Rb2Al2BiAsH2 (Pc), 2 + 2 superlattice by DD-r2SCANH => calculated band gap 2.36 eV
Te2As2S, sheet, two layers, parallel, Te over S by sX-LDA => calculated band gap 0.99 eV
Fe2RuRhPt2 (P4mm), 1 + 1 superlattice by r2SCAN meta-GGA (remark: not the ground state) => calculated band gap 0.00 eV
cubic HfPtNi4 (F-43m) by r2SCAN meta-GGA => calculated band gap 0.00 eV
orthorhombic IrIn2Sn2 (Aea2), 1/1 SL by DFT (PBEsol) => calculated band gap 0.00 eV
triclinic Cu2InAlS2TeSe (P1), 1/1 SL by CAM-B3LYP => calculated band gap 4.25 eV
hexagonal TaNbS4 (P-6m2), 1/1 SL by r2SCAN+D3(BJ) => calculated band gap 0.00 eV
tetragonal Bi2TaVO8 (I-4m2), 1/1 SL by DD-RSH-CAM => calculated band gap 5.01 eV